DFT results

crystal; symmetry; case; functional; remark; electron-phonon mass enhancement parameter λ; electronic mean free path at T = 300 K [nm]
ZrZnGa; C2/m; on the lattice of ZrAuGa; PBEsol; -; 0.328; 6.103
Mo2Cu3Ag3; Amm2; on the lattice of Mo2Ru3Ag3; r²SCAN; -; 0.613; 1.628
Ga1 Sb1 Zr6; Pm-3; -; PBEsol; doubtful; 1.152; 1.183
Ti2TaC3; Immm; -; PBEsol; -; 0.431; 8.058
Al1 Ru1 Ta2; Immm; in the Mo2RuAl lattice; r²SCAN; -; 0.459; 6.788
PtPd3; Cmmm; -; PBEsol; -; 0.356; 6.726
C1 Hf2 N3 Ti2; Pmmm; in the Hf2Zr2CN3 lattice; PBEsol; -; 0.632; 4.101
Cu1 Mo3; Cmmm; -; r²SCAN; -; 0.473; 8.539
CoNiCuAl3; P3m1; +0.8% biaxial strain in the (11-20) plane; PBEsol; -; 0.211; 17.02
Ga1 Ru3 Sc2; Cmmm; -; r²SCAN; -; 0.465; 6.042
LaZnGa; Imm2; -; r²SCAN; doubtful; 0.250; 7.953
Cu2 Lu1; Fd-3m; -; PBEsol; doubtful: differences from other cells or methods may come from unequal k-meshes, smearings or other settings; 0.901; 2.194
Zr3Pd; Pm-3n; -; PBEsol; doubtful; 1.189; 1.495
N1 Ti1; -; -; PBEsol; -; 0.672; 4.350
Al1 Si2 Y2; Immm; -; PBEsol; -; 0.367; 7.304
ZrW3B4; Pmm2; -; r²SCAN; -; 0.546; 5.997